compound  case  functional  remark  result
SiO2 on strained Si0.75Ge0.25(110) lattice-matched in plane to Si  O atom (bonded to 2 Si at 1.62 to 1.65 Å with an angle of 146°; 3.3 Å from the defect's centre; 0.7 Å into the amorphous SiO2 from the interface) at a Si dangling bond (backed by two Si and one Ge) with added F (charge 0; 0.3 Å into the Si0.75Ge0.25 from the interface) in a stack  PBEsol ΔSCF on HSE06 geometries  atoms' shifts narrowly missed their lab check; one small model of the interface  ΔE_B(O 1s) relative to the same atom in the defect-free system -0.07 eV; O 1s core-level shift in the initial-state approximation, with respect to the same atom in the absence of the defect -0.09 eV; final-state term of ΔE_B(O 1s) relative to the same atom in the defect-free model 0.02 eV
hydroxylated h-La2O3(0001) with 10.0 OH nm⁻²  surface O atom (bonded to H and 3 La; 0.3 Å below the adsorbate-free surface's top heavy atom) beside the adsorbed product of the step O-H* + TaCl5 → O-TaCl4* + HCl, coverage = 0.83/nm2  PBEsol ΔSCF on r2SCAN+rVV10 geometries  its lab check passed, but had no case like this; one of several forms of this termination; the surface is metastable, as it has a lower form; the substrate's O line converged slowly; the product may have lower forms; a little less sure, as it converged slowly  ΔE_B(O 1s) relative to the substrate line 1.87 eV
In2O3 in the amorphous state  O atom (of a hydroxyl; neighbours In at 2.19 Å (which has 6 O), In at 2.27 Å (6 O), In at 2.29 Å (5 O); H at 0.973 Å; 0.97 Å from the defect) at interstitial H (charge -1; as a hydroxyl; nearest metals In at 2.6 Å, In at 2.7 Å, In at 2.7 Å, In at 2.9 Å and In at 3.5 Å)  HSE06 ΔSCF on r2SCAN geometries  a learned potential made the glass; it may ionize in a larger cell; metals trap two of the electrons, and in HSE06 such forms are almost never as stable as charge +1; includes a lasting rearrangement of the glass; without the cell's charged background, about 0.2 eV higher per unit of positive charge  O 1s core-level binding energy shift relative to the O average in the defect-free film 1.95 eV
HfO2/SiO2 on (001) Si0.75Ge0.25 coherently strained to silicon  O atom (bonded to 2 Si at 1.62 to 1.66 Å with an angle of 137°; 3.0 Å from the defect's centre; 0.8 Å into the amorphous SiO2 from the Si0.75Ge0.25/SiO2 interface at the channel's lower face) at a Si dangling bond (backed by two Ge and one O) with added OH (charge 0; 0.4 Å into the amorphous SiO2 from the Si0.75Ge0.25/SiO2 interface at the channel's lower face) in a stack  HSE06 ΔSCF  atoms' shifts narrowly missed their lab check; one small model of the interface; the alloy is an ordered stand-in  ΔE_B(O 1s) relative to the same atom in the defect-free system 0.23 eV
amorphous gallium zinc oxide with an atomic Ga:Zn ratio of 5:1  O atom (neighbours Ga at 1.83 Å (which has 4 O), Ga at 1.87 Å (5 O), Ga at 1.88 Å (4 O)), non-defective cell, melt-quench realization 4  r2SCAN ΔSCF  not checked against measurements; a learned potential made the glass  O 1s core-level binding energy shift relative to the O average in the defect-free film 0.42 eV
HfO2/Si(001) interface  O atom (bonded to 4 Hf at 2.04 to 2.41 Å; 2.6 Å from the defect's centre; 3.4 Å into the amorphous HfO2 from the interface) at an O vacancy (charge 0; 2.7 Å into the amorphous HfO2 from the interface) in a stack  PBEsol ΔSCF on HSE06 geometries  atoms' shifts narrowly missed their lab check; one small model of the interface  O 1s XPS peak shift toward higher binding energy from the average position inside the amorphous HfO2 before the defect is introduced -0.24 eV; initial-state component of the O 1s binding-energy shift, referenced to the average peak position inside the pristine a-HfO2 -0.03 eV; O 1s binding energy shift arising from final-state effects, relative to the average line inside the amorphous HfO2 in the absence of the defect -0.21 eV
aminated monoclinic HfO2(001), with 3.8 bridging NH2 and 3.8 bridging OH per nm²  O atom (in ClMoO2; bonded to Mo) of the adsorbed product of the step N-H* + MoO2Cl2 → N-MoO2Cl* + HCl, coverage 0.95 per nm²  r2SCAN ΔSCF on r2SCAN+rVV10 geometries  its lab check passed, but had no case like this; the surface is metastable, as it has a lower form; the product may have lower forms  ΔE_B(O 1s) relative to the substrate line 0.63 eV; O 1s final-state shift vs. the substrate line -0.32 eV
amorphous multicomponent oxide with In, Ga and Zn cations in a mole ratio of 5:1:3  O atom (neighbours Ga at 1.83 Å (which has 4 O), In at 2.08 Å (6 O), In at 2.14 Å (5 O), In at 2.34 Å (6 O); 2.61 Å from the defect) at interstitial H (charge -1; as H on metal; nearest metals In at 2.0 Å, In at 2.0 Å, Zn at 2.6 Å, Zn at 3.0 Å and Ga at 3.2 Å)  r2SCAN ΔSCF  not checked against measurements; a learned potential made the glass; usually not the lowest form at this charge; without the cell's charged background, about 0.2 eV higher per unit of positive charge  O 1s core-level binding energy shift relative to the O average in the defect-free film 0.13 eV
Si(100)-(2×1) with every dimer capped by one OH and one H, the OH groups aligned on one side of the row  O atom (in a molecule with no bond to the surface; bonded to C; accepting 2 H bonds from O) of intact adsorbed benzaldehyde, coverage = 0.85/nm2  HSE06 ΔSCF on r2SCAN+rVV10 geometries  not checked against measurements; the surface is metastable, as it has a lower form; at best metastable, as a reacted form is lower; less sure, as electrons probably drifted into a level that the hole pulls down  core-level O 1s binding-energy shift (relative to O bonded to C in gaseous benzaldehyde) -0.20 eV
a-Hf0.5Zr0.5O2 on a-SiO2  O atom (bonded to 2 Hf at 1.91 to 1.98 Å with an angle of 119°; 2.3 Å from the defect's centre; 0.2 Å into the amorphous SiO2 from the interface) at interstitial H (charge -1; 2.5 Å into the amorphous SiO2 from the interface) in a stack  r2SCAN ΔSCF on HSE06 geometries  atoms' shifts narrowly missed their lab check; one small model of the interface  ΔE_B(O 1s) relative to the same atom in the defect-free system -1.98 eV
a-HfO2 on a-InGa3Zn2O8  O atom (bonded to 1 H at 0.97 Å and 2 Ga at 1.83 to 1.99 Å; bonded to the added H; 3.1 Å into the amorphous InGa3Zn2O8 from the interface) at Sn on Ga's site with added H (charge +2; 2.3 Å into the amorphous InGa3Zn2O8 from the interface) in a stack  PBEsol ΔSCF on HSE06 geometries  atoms' shifts narrowly missed their lab check; one small model of the interface; includes a wider rearrangement of the stack; atoms move off their sites  ΔE_B(O 1s) relative to the same atom in the defect-free system 1.44 eV; O 1s core-level shift in the initial-state approximation, with respect to the same atom in the absence of the defect 0.61 eV; final-state term of ΔE_B(O 1s) relative to the same atom in the defect-free model 0.83 eV
amorphous Al2O3 on amorphous InGa3Zn2O8  added O atom (bonded to 1 O at 1.47 Å, 1 Al at 1.89 Å and 1 Ga at 2.13 Å; 0.9 Å into the amorphous InGa3Zn2O8 from the interface) at interstitial O (charge 0; 0.9 Å into the amorphous InGa3Zn2O8 from the interface) in a stack  r2SCAN ΔSCF on HSE06 geometries  atoms' shifts narrowly missed their lab check; one small model of the interface; a final state kept from drawing electrons into an empty level  O 1s XPS peak shift toward higher binding energy from the average position inside the amorphous InGa3Zn2O8 before the defect is introduced 1.68 eV